ZrMnRh2 (P4/mmm), neutral Zr vacancy, 32-atom cell
functional: r2SCAN+rVV10
remark: not the ground state
D(E) averaged from about 0.4 eV below to about 0.4 eV above E_F: 0.363 states/eV per atom
spin polarisation in the vicinity of the Fermi level: 4.49 %
total spin moment m_s of the cell: 38.62 μ_B
maximum spin magnetic moment on a single atom: 4.189 μ_B

PdNi3GeSi3 (Pm), neutral Pd vacancy, 32-atom cell
functional: GAM
D(E) averaged from about 0.4 eV below to about 0.4 eV above E_F: 0.321 states/eV per atom

hexagonal IrAl3 (P63/mmc, #194), As_Ir, 5.56% As doping
functional: r2SCAN
D(E) averaged from about 0.4 eV below to about 0.4 eV above E_F: 0.187 states/eV per atom

1T-ZrTe2 (P-3m1), Au substituting for Zr, 1 in 9
functional: LDA
D(E) averaged from about 0.4 eV below to about 0.4 eV above E_F: 0.363 states/eV per atom

Co2AlSi2 (P-3m1), Ge substituting for Al, 1 in 9
functional: MS-B86bl
D(E) averaged from about 0.4 eV below to about 0.4 eV above E_F: 0.308 states/eV per atom

Zr2Si (I4/mcm), Na substituting for Si, 1 in 8
functional: optB86b-vdW
D(E) averaged from about 0.4 eV below to about 0.4 eV above E_F: 0.689 states/eV per atom

Ni3In2Bi (P-6m2), neutral Ni-on-Bi antisite, 36-atom cell
functional: r2SCAN
D(E) averaged from about 0.4 eV below to about 0.4 eV above E_F: 0.558 states/eV per atom

tetragonal Hf2RhNiCu2Al2 (P-4m2, #115), neutral Hf_Ni, cell size N_atoms = 32
functional: HSE06
D(E) averaged from about 0.4 eV below to about 0.4 eV above E_F: 0.468 states/eV per atom

cubic YScPt2 (Fm-3m, #225), Nb_Sc, substituted fraction x = 1/8
functional: r2SCAN
D(E) averaged from about 0.4 eV below to about 0.4 eV above E_F: 0.598 states/eV per atom

Pt2Al3 (P-3m1), Mg substituting for Pt, 1 in 18
functional: r2SCAN
D(E) averaged from about 0.4 eV below to about 0.4 eV above E_F: 0.170 states/eV per atom

cubic ordered Hf0.75Zr0.25C (Pm-3m, #221)
functional: mBEEF
D(E) averaged from about 0.4 eV below to about 0.4 eV above E_F: 0.125 states/eV per atom

L12 VCo3
functional: optB86b-vdW
D(E) averaged from about 0.4 eV below to about 0.4 eV above E_F: 1.012 states/eV per atom